Compound & System & Functional & Remark & Result \\
\hline
phosphosilicate glass with one P to eight Si (modelled as Si32P4O74) & reaction P-O + H2O → P-OH + H-O of one molecule with one P-O bond, at one 1.56 Å bond picked for a low transition state, with the attacked P bonded to 4 O, and the leaving O to 1 P and 1 Si at an angle of 153° to the bond, in the product & r²SCAN+rVV10 & the glass is a bond-switching model & Bader charge on P at the site of attack 3.77 e; Bader charge on the leaving O atom -1.51 e; QTAIM charge of the molecule's O atom -1.45 e; net Bader charge on the transferring H 0.68 e \\
borophosphosilicate glass with three B and two P to 14 Si (modelled as Si28B6P4O75) & reaction P-O + NH3 → P-NH2 + H-O of one molecule with one P-O bond, at one 1.56 Å bond picked as typical, with the attacked P bonded to 4 O, and the leaving O to 1 P and 1 Si at an angle of 151° to the bond, at the transition state & r²SCAN+rVV10 & the glass is a bond-switching model; the highest of 2 saddles; the H passes by way of another atom; a higher saddle may lie on the way & Bader charge on P at the site of attack 3.68 e; Bader charge on the leaving O atom -1.60 e; QTAIM charge of the molecule's N atom -1.40 e; net Bader charge on the transferring H 0.58 e \\